Within DFT (r2SCAN), ordered Cd0.25Hg0.25Zn0.5Te (No. 38) is found to have a lattice parameter a of 4.466 Å, a unit-cell parameter b of 8.930 Å and a c-axis length of 12.77 Å.